Simulation summary

r2SCAN-D4//PBE0-D3(BJ) predicts that the gas-phase reaction Ti(NMe2)4(C2H4) → Ti(NMe2)4 + C2H4 (remark: not checked against measurements; a ligand is only loosely held) has a bond dissociation enthalpy at 298 K of 10.3 kJ/mol. PBE0-D3(BJ) predicts that the gas-phase reaction Co(CO)2(NO)(PH3) → Co(CO)2(NO) + PH3 (remark: this method missed its lab check; the functionals disagree widely) has a bond dissociation enthalpy at 298 K of 122.3 kJ/mol and a reaction entropy at 298 K and 1 bar of 154 J/(mol K). CCSD(T)//PBE0-D3(BJ) gives the gas-phase reaction BMe3(NH2Me) → BMe3 + MeNH2 a bond dissociation enthalpy at 298 K of 79.7 kJ/mol. ωB97M(2)//PBE0-D3(BJ) gives the gas-phase reaction AuMe3(NH3) → AuMe3 + NH3 (remark: this method missed its lab check) a bond dissociation enthalpy at 298 K of 117.2 kJ/mol. ωB97M(2)//PBE0-D3(BJ) predicts that the gas-phase reaction Si(NEt2)4 → Si(NEt2)3 + NEt2 (remark: not checked against measurements) has a bond dissociation enthalpy at 298 K of 418.2 kJ/mol. r2SCAN-D4//PBE0-D3(BJ) gives the gas-phase reaction TaCl(OH)4 → Ta(OH)4 + Cl a bond dissociation enthalpy at 298 K of 444.0 kJ/mol. PBE0-D3(BJ) gives the gas-phase reaction AlPhCl2 → AlCl2 + Ph (remark: not checked against measurements) a bond dissociation enthalpy at 298 K of 376.9 kJ/mol and a reaction entropy at 298 K and 1 bar of 183 J/(mol K). ωB97M-V//PBE0-D3(BJ) predicts that the gas-phase reaction TaH → Ta + H (remark: not checked against measurements; spin-orbit coupling is treated only roughly; a ground state's spin is unsure) has a bond dissociation enthalpy at 298 K of 219.3 kJ/mol, a Gibbs energy of reaction at 298 K and 1 bar of 195 kJ/mol, a Gibbs energy of reaction at 500 K and 1 bar of 178 kJ/mol and a Gibbs energy of reaction at 700 K and 1 bar of 160 kJ/mol.